First-principles data

compound & space group & theory & remark & magnetic moment [Bohr magnetons per atom] \\
\hline
Cu4VO5 & P1 & r²SCAN & - & 0.00 \\
CoNi2 & P-3m1 & r²SCAN & - & 1.10 \\
zinc-blende BeTe & - & PBEsol & - & 0.00 \\
CuRhSe4 & P2_1/c & r²SCAN & - & 0.00 \\
ZrGeSi & Cmcm & r²SCAN & - & 0.00 \\
ZrRh2Cd & Fm-3m & HSE06 & - & 0.00 \\
SrCaHgGe & P4/nmm & r²SCANh & - & 0.00 \\
KSbO(OH)4 & P-1 & r²SCAN & - & 0.00 \\
LuPtH & P63/mmc & r²SCAN+rVV10 & - & 0.00 \\
Na2MgSi & P4/nmm & HSE06+D3 & - & 0.00 \\
Ca9In3O2 & P-3m1 & r²SCAN & the magnetic order is undecided & 0.02 \\
K2ReN3 & Cmcm & r²SCAN+rVV10 & - & 0.00 \\
HfTa2Bi & Cmcm & r²SCAN & - & 0.00 \\
LiSm3SiSe3S4 & P6_3 & HSE06 & 4f moments left out & 0.00 \\
TcC in the tungsten carbide structure & - & r²SCAN & - & 0.00 \\
W4FeB4 & Immm & r²SCAN & - & 0.00 \\
tellurite (TeO2) & - & r²SCAN & - & 0.00 \\
Nb2MoB6 & R-3m & r²SCAN & - & 0.00 \\
Ti3Nb2CN4 & R-3m & r²SCAN & - & 0.00 \\
Sb2TeO8 & P2_1/c & r²SCAN+rVV10 & - & 0.00 \\
Ti3Ta3N7 & R3 & PBEsol & - & 0.00 \\
Na3NbO4 & I-43m & r²SCAN & - & 0.00 \\
Ta3Te4 & P6_3/m & rev-vdW-DF2 & - & 0.00 \\
CsYO2 & P6_3/mmc & r²SCAN0 & - & 0.00 \\
SbSe2 & C2/m & r²SCAN+rVV10 & - & 0.00 \\
YSnGe & Cmcm & rev-vdW-DF2 & - & 0.00 \\
PbBi2MgTi2O9 & P1 & HSE06 & - & 0.00 \\
ZnMoO2 & P4_2/mmc & r²SCAN+U & - & 0.00 \\
Na3Ba2NbP4 & P-3m1 & HSE06 & - & 0.00 \\
AgCrP2S6 & P-31c & r²SCAN & the magnetic order is undecided & 0.00 \\
CdAl2S4 & Pc & r²SCAN & - & 0.00 \\
Sc3O4 & Pm-3m & r²SCAN & - & 0.00 \\